Calculations on Sr3Pd4Si4 (space group Immm) with r2SCAN yield a reflectivity (450 nm) of 45 %, a reflectivity (550 nm) of 57 %, a reflectivity (633 nm) of 57 % and a reflectivity (650 nm) of 57 %.

Calculations on Mg2TaPt9 (space group P4/mmm) with r2SCAN yield a reflectivity (450 nm) of 65 %, a reflectivity (550 nm) of 66 %, a reflectivity (633 nm) of 62 % and a reflectivity (650 nm) of 60 %.